First-principles data

amorphous In-Ga oxide (In:Ga = 2:1), Ga atom (neighbours O at 1.83, 1.83, 1.90 and 1.92 Å; nearest metal In at 3.22 Å; 2.23 Å from the defect) at interstitial H (charge +1; as a hydroxyl; nearest metals Ga at 2.2 Å, Ga at 2.5 Å, In at 2.7 Å, In at 2.8 Å and Ga at 2.8 Å) by DFT-r2SCAN (remark: not checked against measurements; a learned potential made the glass; without the cell's charged background, about 0.2 eV higher per unit of positive charge; with the core hole its sign may differ) -> Ga 1s BE shift (initial state only) vs. mean Ga BE of the defect-free film 0.26 eV, Ga 1s binding energy shift in the initial-state approximation, relative to the same atom without the defect 0.37 eV
Al8SbAs7 in F-43m, Bi on Al's site, an ordered alloy, on the 16e site with 4 As neighbours at a mean 2.48 Å, with the pure elements as reservoirs by DFT-HSE06 (remark: not checked against measurements) -> formation energy ΔE_f with the Fermi level at the center of the bandgap 2.50 eV, equilibrium charge state for a mid-gap Fermi level 0.00 e, formation energy in the +2 charge state with the Fermi level at the valence band maximum 1.59 eV, formation energy in the +1 charge state with the Fermi level at the valence band maximum 1.78 eV, formation energy in the 0 charge state with the Fermi level at the valence band maximum 2.50 eV
AlN in the flat-layer P6_3/mmc-type hexagonal structure (planarity imposed), with Mg on 16.7% and Zr on 16.7% of cation sites, in-plane lattice fixed to that of wurtzite (0001) at +1% biaxial strain, one Al₃₂Mg₈Zr₈N₄₈ special quasirandom structure by DFT (LDA) (remark: not checked against measurements) -> unit-cell edge length a 3.259 angstrom, c-axis length 4.428 angstrom
hydrogen interstitial (H_i) in a-In-Si-Zn-O with In:Si:Zn = 3:1:2, number of atoms: 145, sample index: 4, Fermi level: CBM, reference: ½H₂ by HSE06 (relaxed in HSE06) (remark: a learned potential made the glass; not checked against measurements) -> defect formation energy at the lowest-energy site, q = +1 -0.88 eV, minimum formation energy across sites in the -1 charge state, excluding non-hydride configurations at -1 0.43 eV
interstitial H near the interface of amorphous La2O3 on amorphous HfO2, 0.1 Å into the amorphous La2O3 from interface 1, bonded to 1 O at charge +1, bonded to 1 Hf + 2 La at charge -1 by HISS (remark: one site in one model; the same calculation in HSE06 missed its lab check) -> defect level (+1/-1) above E_V of a-La₂O₃ 3.59 eV
antimony cluster of 3 atoms on Ru(0001) precovered with a complete H layer in fcc threefold hollows, not reacted with the substrate by r2SCAN+rVV10 (remark: this method missed its lab check) -> energy of the heaped or upright form relative to the flat-lying form 1.98 eV
α-cristobalite SiO₂(101) surface with a single-silanol density of 4.9 nm⁻², reaction O-V(NMe2)3* → O-V(NMe2)(NMeCH2)* + HNMe2 (hydrogen transfer between ligands; following O-H* + V(NMe2)4 → O-V(NMe2)3* + HNMe2; the grafted V is bonded to one O of the surface), 1.63 nm² surface cell by ωB97M-V//r2SCAN+rVV10 (remark: not checked against measurements; the initial surface has a lower form; the reference surface isn't in its lowest form) -> energy change of reaction, final state = separated products 1.24 eV, ΔE_r to the adsorbed product state, prior to desorption 0.31 eV
uncharged aqueous species [Ru(CH₂N₅)₂(H₂O)₄], octahedral, singlet, ligand bound by 2 ring N; ligand, in any protonation state: 5-aminotetrazolate by ωB97M-V/SMD//B3LYP-D4 with 12 explicit outer waters -> total IAO charge on the outer water molecules 0.00 e